Simulation summary

Compound  Symmetry  Theory  Result
Y6RhSe3S2  C2/m  r2SCAN meta-GGA  principal component of the electric field gradient at the rhodium site -11.4 ×10²¹ V/m²; EFG asymmetry parameter η at the Rh site 0.20; principal component of the electric field gradient at the sulfur site -0.27 ×10²¹ V/m²; EFG asymmetry parameter η at the S site 0.62; magnitude of the S quadrupole coupling constant 0.451 MHz; position of the highest-frequency peak in the sulfur NQR spectrum 0.239 MHz
Al3ZrSc2  Imma, #74  r2SCAN meta-GGA  principal component of the electric field gradient at the zirconium site 2.15 ×10²¹ V/m²; EFG asymmetry parameter η at the Zr site 0.70; magnitude of the Zr quadrupole coupling constant 9.16 MHz; position of the highest-frequency peak in the zirconium NQR spectrum 2.55 MHz
IrLa4PS2  P2/m, #10  r²SCAN+rVV10  principal component of the electric field gradient at the phosphorus site -1.37 ×10²¹ V/m²; EFG asymmetry parameter η at the P site 0.91
Ga2Sr3Ge2  Immm, #71  r2SCAN meta-GGA  principal component of the electric field gradient at the gallium site -2.73 ×10²¹ V/m²; EFG asymmetry parameter η at the Ga site 0.16; magnitude of the Ga quadrupole coupling constant 11.3 MHz; position of the highest-frequency peak in the gallium NQR spectrum 5.67 MHz; principal component of the electric field gradient at the germanium site -5.29 ×10²¹ V/m²; EFG asymmetry parameter η at the Ge site 0.68
GaMn6YGe5  P-6m2, #187  r2SCAN meta-GGA  principal component of the electric field gradient at the yttrium site 0.35 ×10²¹ V/m²; EFG asymmetry parameter η at the Y site 0.61; principal component of the electric field gradient at the manganese site -4.73 ×10²¹ V/m²; EFG asymmetry parameter η at the Mn site 0.51; magnitude of the Mn quadrupole coupling constant 37.7 MHz; position of the highest-frequency peak in the manganese NQR spectrum 10.8 MHz
Fe3Sb4O6F6  R3m, #160  r²SCAN+U  principal component of the electric field gradient at the iron site 21.4 ×10²¹ V/m²; EFG asymmetry parameter η at the Fe site 0.11; principal component of the electric field gradient at the fluorine site 7.18 ×10²¹ V/m²; EFG asymmetry parameter η at the F site 0.00
Ca3CoN3  P63/m  r2SCAN meta-GGA  principal component of the electric field gradient at the calcium site 4.46 ×10²¹ V/m²; EFG asymmetry parameter η at the Ca site 0.06; magnitude of the Ca quadrupole coupling constant 4.40 MHz; position of the highest-frequency peak in the calcium NQR spectrum 0.943 MHz; principal component of the electric field gradient at the cobalt site 10.9 ×10²¹ V/m²; EFG asymmetry parameter η at the Co site 0.00
IrYGe  Pnma, #62  r2SCAN meta-GGA  principal component of the electric field gradient at the yttrium site -3.65 ×10²¹ V/m²; EFG asymmetry parameter η at the Y site 0.55; principal component of the electric field gradient at the germanium site 4.34 ×10²¹ V/m²; EFG asymmetry parameter η at the Ge site 0.55; magnitude of the Ge quadrupole coupling constant 20.6 MHz; position of the highest-frequency peak in the germanium NQR spectrum 3.35 MHz
PdAgLiBr6  P-31c, #163  r²SCAN+rVV10  principal component of the electric field gradient at the bromine site 53.3 ×10²¹ V/m²; EFG asymmetry parameter η at the Br site 0.42; magnitude of the Br quadrupole coupling constant 398 MHz; position of the highest-frequency peak in the bromine NQR spectrum 205 MHz
Sn3MnBa4O12  Im-3m, #229  r²SCAN+U  principal component of the electric field gradient at the barium site -3.89 ×10²¹ V/m²; EFG asymmetry parameter η at the Ba site 0.00; magnitude of the Ba quadrupole coupling constant 22.2 MHz; position of the highest-frequency peak in the barium NQR spectrum 11.1 MHz; principal component of the electric field gradient at the manganese site 0.00 ×10²¹ V/m²; principal component of the electric field gradient at the tin site 4.89 ×10²¹ V/m²
Rh2IrAl  I4/mmm  r2SCAN meta-GGA  principal component of the electric field gradient at the rhodium site 3.16 ×10²¹ V/m²; EFG asymmetry parameter η at the Rh site 0.00; principal component of the electric field gradient at the aluminum site 0.17 ×10²¹ V/m²; EFG asymmetry parameter η at the Al site 0.00; magnitude of the Al quadrupole coupling constant 0.588 MHz; position of the highest-frequency peak in the aluminum NQR spectrum 0.176 MHz
CsBeBr3  C2/m  r²SCAN+rVV10  principal component of the electric field gradient at the cesium site 1.79 ×10²¹ V/m²; EFG asymmetry parameter η at the Cs site 0.44; magnitude of the Cs quadrupole coupling constant 0.148 MHz; position of the highest-frequency peak in the cesium NQR spectrum 0.031 MHz; principal component of the electric field gradient at the beryllium site -0.21 ×10²¹ V/m²; EFG asymmetry parameter η at the Be site 0.88